orthorhombic zinc germanium dinitride, temperature: 300; r²SCAN; lattice thermal conductivity in its best direction at 300 K by the Boltzmann equation in r2SCAN: 66.70 W/(m K); mean lattice thermal conductivity with one isotope of each element at 300 K by the Boltzmann equation in r2SCAN: 68.92 W/(m K); share of the heat-carrying phonons' scattering that is by four-phonon collisions at 300 K by the Boltzmann equation in r2SCAN: 3.5 %; free path beyond which half of the heat is carried at 300 K by the Boltzmann equation in r2SCAN: 458.4 nm; lattice thermal conductivity along a at 300 K by the Boltzmann equation in r2SCAN: 61.83 W/(m K); lattice thermal conductivity along b at 300 K by the Boltzmann equation in r2SCAN: 63.08 W/(m K)
As<sub>4</sub>Ge<sub>3</sub> [Pnma, orthorhombic], temperature: 300; r²SCAN; lattice thermal conductivity in its best direction at 300 K by the Boltzmann equation in r2SCAN: 26.14 W/(m K); mean lattice thermal conductivity with one isotope of each element at 300 K by the Boltzmann equation in r2SCAN: 11.69 W/(m K); share of the heat-carrying phonons' scattering that is by four-phonon collisions at 300 K by the Boltzmann equation in r2SCAN: 6.7 %; free path beyond which half of the heat is carried at 300 K by the Boltzmann equation in r2SCAN: 95.2 nm; lattice thermal conductivity along a at 300 K by the Boltzmann equation in r2SCAN: 1.98 W/(m K); lattice thermal conductivity along b at 300 K by the Boltzmann equation in r2SCAN: 5.37 W/(m K)
As<sub>3</sub>Be<sub>2</sub>PSn<sub>2</sub> [C2, monoclinic]; r²SCAN; lattice thermal conductivity in its best direction at 300 K by the Boltzmann equation in r2SCAN: 24.91 W/(m K)
CdSSe [P2<sub>1</sub>3, cubic], temperature: 300; r²SCAN+rVV10; lattice thermal conductivity in its best direction at 300 K by the Boltzmann equation in r2SCAN: 2.09 W/(m K); mean lattice thermal conductivity with one isotope of each element at 300 K by the Boltzmann equation in r2SCAN: 2.11 W/(m K); share of the heat-carrying phonons' scattering that is by four-phonon collisions at 300 K by the Boltzmann equation in r2SCAN: 11.0 %; free path beyond which half of the heat is carried at 300 K by the Boltzmann equation in r2SCAN: 27.0 nm; lattice thermal conductivity along a at 300 K by the Boltzmann equation in r2SCAN: 2.09 W/(m K); lattice thermal conductivity along b at 300 K by the Boltzmann equation in r2SCAN: 2.09 W/(m K)
Ac2O3 [P-3m1], temperature: 300; r²SCAN; lattice thermal conductivity in its best direction at 300 K by the Boltzmann equation in r2SCAN: 3.93 W/(m K); mean lattice thermal conductivity with one isotope of each element at 300 K by the Boltzmann equation in r2SCAN: 3.80 W/(m K); share of the heat-carrying phonons' scattering that is by four-phonon collisions at 300 K by the Boltzmann equation in r2SCAN: 16.0 %; free path beyond which half of the heat is carried at 300 K by the Boltzmann equation in r2SCAN: 14.4 nm; lattice thermal conductivity along a at 300 K by the Boltzmann equation in r2SCAN: 3.93 W/(m K); lattice thermal conductivity along b at 300 K by the Boltzmann equation in r2SCAN: 3.93 W/(m K)
half-Heusler titanium nickel stannide; r²SCAN; lattice thermal conductivity in its best direction at 300 K by the Boltzmann equation in r2SCAN: 17.69 W/(m K); mean lattice thermal conductivity with one isotope of each element at 300 K by the Boltzmann equation in r2SCAN: 18.70 W/(m K); share of the heat-carrying phonons' scattering that is by four-phonon collisions at 300 K by the Boltzmann equation in r2SCAN: 3.0 %; free path beyond which half of the heat is carried at 300 K by the Boltzmann equation in r2SCAN: 103.0 nm; lattice thermal conductivity along a at 300 K by the Boltzmann equation in r2SCAN: 17.69 W/(m K); lattice thermal conductivity along b at 300 K by the Boltzmann equation in r2SCAN: 17.69 W/(m K) [measured: thermal conductivity = 9 W/(m K) (half-Heusler, 298 K, approximate value, without excess Ni)]
potassium pentavanadate [P-1, triclinic], temperature: 300; r²SCAN+rVV10; lattice thermal conductivity in its best direction at 300 K by the Boltzmann equation in r2SCAN: 1.00 W/(m K); mean lattice thermal conductivity with one isotope of each element at 300 K by the Boltzmann equation in r2SCAN: 0.82 W/(m K); share of the heat-carrying phonons' scattering that is by four-phonon collisions at 300 K by the Boltzmann equation in r2SCAN: 9.6 %; free path beyond which half of the heat is carried at 300 K by the Boltzmann equation in r2SCAN: 17.2 nm; lattice thermal conductivity along a at 300 K by the Boltzmann equation in r2SCAN: 0.62 W/(m K); lattice thermal conductivity along b at 300 K by the Boltzmann equation in r2SCAN: 0.89 W/(m K)
MgAl2Te4 [I4/m], temperature: 300; r²SCAN+rVV10; lattice thermal conductivity in its best direction at 300 K by the Boltzmann equation in r2SCAN: 5.32 W/(m K); mean lattice thermal conductivity with one isotope of each element at 300 K by the Boltzmann equation in r2SCAN: 3.74 W/(m K); share of the heat-carrying phonons' scattering that is by four-phonon collisions at 300 K by the Boltzmann equation in r2SCAN: 9.8 %; free path beyond which half of the heat is carried at 300 K by the Boltzmann equation in r2SCAN: 27.1 nm; lattice thermal conductivity along a at 300 K by the Boltzmann equation in r2SCAN: 2.80 W/(m K); lattice thermal conductivity along b at 300 K by the Boltzmann equation in r2SCAN: 2.80 W/(m K)
CuLuO<sub>2</sub> [R-3m, rhombohedral], temperature: 300; r²SCAN; lattice thermal conductivity in its best direction at 300 K by the Boltzmann equation in r2SCAN: 22.14 W/(m K); mean lattice thermal conductivity with one isotope of each element at 300 K by the Boltzmann equation in r2SCAN: 20.41 W/(m K); share of the heat-carrying phonons' scattering that is by four-phonon collisions at 300 K by the Boltzmann equation in r2SCAN: 14.9 %; free path beyond which half of the heat is carried at 300 K by the Boltzmann equation in r2SCAN: 168.3 nm; lattice thermal conductivity along a at 300 K by the Boltzmann equation in r2SCAN: 19.25 W/(m K); lattice thermal conductivity along b at 300 K by the Boltzmann equation in r2SCAN: 19.25 W/(m K)
O<sub>8</sub>Pd<sub>3</sub>Sn [Pm, monoclinic]; r²SCAN; lattice thermal conductivity in its best direction at 300 K by the Boltzmann equation in r2SCAN: 67.94 W/(m K)
GaNO<sub>2</sub>Zn<sub>2</sub> [Cmc2<sub>1</sub>, orthorhombic]; r²SCAN; lattice thermal conductivity in its best direction at 300 K by the Boltzmann equation in r2SCAN: 40.19 W/(m K); rise in the lattice thermal conductivity in r2SCAN at 300 K with one isotope of each element: 5.7 %
KAlO2 [Pna21], temperature: 300; r²SCAN+rVV10; lattice thermal conductivity in its best direction at 300 K by the Boltzmann equation in r2SCAN: 2.08 W/(m K); mean lattice thermal conductivity with one isotope of each element at 300 K by the Boltzmann equation in r2SCAN: 2.02 W/(m K); share of the heat-carrying phonons' scattering that is by four-phonon collisions at 300 K by the Boltzmann equation in r2SCAN: 22.9 %; free path beyond which half of the heat is carried at 300 K by the Boltzmann equation in r2SCAN: 1.5 nm; lattice thermal conductivity along a at 300 K by the Boltzmann equation in r2SCAN: 1.89 W/(m K); lattice thermal conductivity along b at 300 K by the Boltzmann equation in r2SCAN: 2.08 W/(m K)
Ag<sub>2</sub>Al<sub>2</sub>STe<sub>3</sub> [C2, monoclinic]; r²SCAN+rVV10; lattice thermal conductivity in its best direction at 300 K by the Boltzmann equation in r2SCAN: 1.06 W/(m K)
4H-SiC [P63mc], temperature: 300; r²SCAN; lattice thermal conductivity in its best direction at 300 K by the Boltzmann equation in r2SCAN: 426.13 W/(m K); mean lattice thermal conductivity with one isotope of each element at 300 K by the Boltzmann equation in r2SCAN: 446.82 W/(m K); share of the heat-carrying phonons' scattering that is by four-phonon collisions at 300 K by the Boltzmann equation in r2SCAN: 1.1 %; free path beyond which half of the heat is carried at 300 K by the Boltzmann equation in r2SCAN: 682.2 nm; lattice thermal conductivity along a at 300 K by the Boltzmann equation in r2SCAN: 426.13 W/(m K); lattice thermal conductivity along b at 300 K by the Boltzmann equation in r2SCAN: 426.13 W/(m K) [measured: thermal conductivity = 471 W/(m K) (4H, single crystal, in the basal plane, 300 K, semi-insulating)]
DyOSi<sub>3</sub> [P-3m1, trigonal], temperature: 300; r²SCAN+rVV10; lattice thermal conductivity in its best direction at 300 K by the Boltzmann equation in r2SCAN: 24.62 W/(m K); mean lattice thermal conductivity with one isotope of each element at 300 K by the Boltzmann equation in r2SCAN: 18.71 W/(m K); share of the heat-carrying phonons' scattering that is by four-phonon collisions at 300 K by the Boltzmann equation in r2SCAN: 4.4 %; free path beyond which half of the heat is carried at 300 K by the Boltzmann equation in r2SCAN: 44.9 nm; lattice thermal conductivity along a at 300 K by the Boltzmann equation in r2SCAN: 24.62 W/(m K); lattice thermal conductivity along b at 300 K by the Boltzmann equation in r2SCAN: 24.62 W/(m K)
LuCl [P-6m2], temperature: 300; r²SCAN (remark: without scattering by electrons; metallic, and in good metals electrons carry most of the heat; the lattice part leaves out scattering by electrons, so may be too high); lattice thermal conductivity in its best direction at 300 K by the Boltzmann equation in r2SCAN: 4.02 W/(m K); mean lattice thermal conductivity with one isotope of each element at 300 K by the Boltzmann equation in r2SCAN: 3.28 W/(m K); lattice thermal conductivity along a at 300 K by the Boltzmann equation in r2SCAN: 4.02 W/(m K); lattice thermal conductivity along b at 300 K by the Boltzmann equation in r2SCAN: 4.02 W/(m K); lattice thermal conductivity along c at 300 K by the Boltzmann equation in r2SCAN: 1.75 W/(m K)